Simulation summary

HSE12 run on CaNbBi2O8 (Cmmm), (010) surface, 7.1 Å film (remark: doubtful: it includes the strain energy of another functional's geometry) finished: surface formation energy = 0.45 J m⁻²
PBEsol run on Cs₄Pd₂TeSe₃ (Pm, no. 6) finished: atomic volume = 32.7 Å³/atom
AM05 run on NaPoSe₂ (I4₁/amd, no. 141), (110) surface, t_film = 8.4 Å finished: VBM depth below vacuum = 4.26 eV
LDA run on Ta5Pd (P4/mmm), (110) surface, 7.0 Å film finished: E_vac − EF = 4.50 eV